baddeleyite-type HfO₂, substitutional Fe impurity at the Hf site (Fe_Hf), charge +2, spin 3, about C1 symmetry, nucleus: O with 1 Fe at 1.80 Å and 2 Hf at 2.16 to 2.18 Å, 1.8 Å from the atom with the most spin; r²SCAN on HSE06 geometries (remark: a lower, rearranged state exists; in a test radical the isotropic part was over 25% off the all-electron value); ¹⁷O hyperfine coupling (A_xx + A_yy + A_zz)/3 -6.78 MHz; A_dip(¹⁷O) (A∥ = A_iso + 2A_dip) -3.70 MHz